First-principles data

## the gas-phase reaction WO2I → WO2 + I
a collision-limit estimate on ωB97M(2)//PBE0-D3(BJ) with Lindemann falloff results
remark: not checked against measurements
upper-limit log10 k (k in s⁻¹) at 300 °C with 100 Pa of N2 as bath gas: -17.5

## the gas-phase reaction Al(C2H5)2(hfac) → Al(C2H5)2 + hfac, hfac: hexafluoroacetylacetonate
a collision-limit estimate on ωB97M-V//PBE0-D3(BJ) with Lindemann falloff results
remark: not checked against measurements
upper-limit log10 k (k in s⁻¹) at 300 °C with 100 Pa of N2 as bath gas: -32.0

## the gas-phase reaction SiO → O + Si
a collision-limit estimate on CCSD(T)//PBE0-D3(BJ) with Lindemann falloff results
remark: not checked against measurements
upper-limit log10 k (k in s⁻¹) at 300 °C with 100 Pa of N2 as bath gas: -63.8

## gas-phase reaction CH3C(O)NCH2 → CH2NCO + CH3
a collision-limit estimate on r²SCAN-D4//PBE0-D3(BJ) with Lindemann falloff results
remark: not checked against measurements
upper-limit log10 k (k in s⁻¹) at 300 °C with 100 Pa of N2 as bath gas: -4.3

## gas-phase reaction HfCp2Cl2 → HfCp2Cl + Cl
a collision-limit estimate on ωB97M-V//PBE0-D3(BJ) with Lindemann falloff results
remark: not checked against measurements
upper-limit log10 k (k in s⁻¹) at 300 °C with 100 Pa of N2 as bath gas: -24.2

## gas-phase reaction AlHCl2 → AlHCl + Cl
a collision-limit estimate on PBE0-D3(BJ) with Lindemann falloff results
remark: not checked against measurements
upper-limit log10 k (k in s⁻¹) at 300 °C with 100 Pa of N2 as bath gas: -30.3

## the gas-phase reaction Al(iPr-amd)(CH3)2 → Al(CH3)3 + CH3CH(CH3)NCNCH(CH3)CH3, iPr-amd: N,N'-diisopropylacetamidinate
transition-state theory on ωB97M-V//PBE0-D3(BJ) with Lindemann falloff results
remark: this method missed its lab check on main-group rates; the saddle lies below the separated products; a bond opens before this saddle, over an unknown barrier
upper-limit log10 k (k in s⁻¹) at 300 °C with 100 Pa of N2 as bath gas: -9.6

## gas-phase reaction CH3CHCHC(CH3)O → CH3CHCHCO + CH3
a collision-limit estimate on ωB97M(2)//PBE0-D3(BJ) with Lindemann falloff results
remark: not checked against measurements
upper-limit log10 k (k in s⁻¹) at 300 °C with 100 Pa of N2 as bath gas: -13.6

## the gas-phase reaction Zn(C2H5)Br → Zn(C2H5) + Br
a collision-limit estimate on PBE0-D3(BJ) with Lindemann falloff results
remark: not checked against measurements
upper-limit log10 k (k in s⁻¹) at 300 °C with 100 Pa of N2 as bath gas: -18.8

## the gas-phase reaction Ti(CH3)Cl3 → Ti(CH3)Cl2 + Cl
a collision-limit estimate on ωB97M(2)//PBE0-D3(BJ) with Lindemann falloff results
remark: not checked against measurements
upper-limit log10 k (k in s⁻¹) at 300 °C with 100 Pa of N2 as bath gas: -20.1

## gas-phase reaction WO2F2 → WO2F + F
a collision-limit estimate on ωB97M(2)//PBE0-D3(BJ) with Lindemann falloff results
remark: not checked against measurements
upper-limit log10 k (k in s⁻¹) at 300 °C with 100 Pa of N2 as bath gas: -35.6

## gas-phase reaction Al(hfac)I2 → AlI2 + hfac, hfac: hexafluoroacetylacetonate
a collision-limit estimate on ωB97M-V//PBE0-D3(BJ) with Lindemann falloff results
remark: not checked against measurements
upper-limit log10 k (k in s⁻¹) at 300 °C with 100 Pa of N2 as bath gas: -28.7

## the gas-phase reaction NH2CH2CH2NH2 → CH2CH2NH2 + NH2
a collision-limit estimate on r²SCAN-D4//PBE0-D3(BJ) with Lindemann falloff results
remark: not checked against measurements
upper-limit log10 k (k in s⁻¹) at 300 °C with 100 Pa of N2 as bath gas: -10.6

## gas-phase reaction WOCl2 → WOCl + Cl
a collision-limit estimate on PBE0-D3(BJ) with Lindemann falloff results
remark: not checked against measurements; a ground state's spin is unsure
upper-limit log10 k (k in s⁻¹) at 300 °C with 100 Pa of N2 as bath gas: -27.1

## the gas-phase reaction RuOF3 → RuOF2 + F
a collision-limit estimate on PBE0-D3(BJ) with Lindemann falloff results
remark: not checked against measurements; a ground state's spin is unsure
upper-limit log10 k (k in s⁻¹) at 300 °C with 100 Pa of N2 as bath gas: -11.9

## the gas-phase reaction MoOF4 → MoOF3 + F
a collision-limit estimate on ωB97M-V//PBE0-D3(BJ) with Lindemann falloff results
remark: not checked against measurements
upper-limit log10 k (k in s⁻¹) at 300 °C with 100 Pa of N2 as bath gas: -19.4